First-principles data

PBEsol gives In2GaAlAs3P (Cm) (+1% biaxial strain in the (001) plane) a volume of 24.9 Å³ per atom.
BLYP gives HfAg₂ (#129) a volume of 20.5 Å³ per atom.
PBEsol predicts that double perovskite Ba₂ScTaO₆ (#225) has a volume of 13.7 Å³ per atom.
HISS predicts that Zn₃Al (#187) has a volume of 15.5 Å³ per atom.
PET-OMat-S (machine-learned potential) gives ordered Sn₀.₅Ge₀.₅Se₂ (#5) ([100] axis strained uniaxially by -3%) a volume of 31.7 Å³ per atom.
r2SCAN gives Sr₂Mg₃Ga (#166) a volume of 28.6 Å³ per atom.
PBEsol gives V3W (Cmcm) a volume of 13.6 Å³ per atom.
LDA predicts that ordered Sn₀.₅Ge₀.₅Se₀.₅Te₀.₅ (#160) (at 0.5 GPa) has a volume of 25.3 Å³ per atom.